{"formula": "interstitial H in amorphous In-W-O with an In/W atomic ratio of 14/1", "xc": "DD-PBE0", "remark": "a learned potential made the glass; not checked against measurements; single trapped electrons weren't searched, and may be lower in hybrids; some of its traps are shallow in r2SCAN, and may ionise in a larger cell", "standard deviation among samples of the (+1/-1) adiabatic transition level, each charge's most stable site [eV]": 0.16}